InGaS3 in Cm, (010) surface, 5.7 Å film
functional: DFT (PBE)
electron affinity: 4.69 eV

KO3Br in No. 160, (11-20) face, slab thickness = 11.8 Å
functional: r2SCAN meta-GGA
ionization energy: 6.75 eV